First-principles data

- cubic iridium (Ir) (Fm-3m, #225), atomic F adsorbate on the (111)-oriented surface, F adsorbed at the close-packed B step (triangular microfacet) of unreconstructed stepped (332) with 12.5 Å wide terraces, coordinated to 1 edge Ir, one adsorbate every 8.1 Å along the step: GGA-PBEsol (remark: converged only to about 0.04 eV) change in the work function from the clean surface's 0.44 eV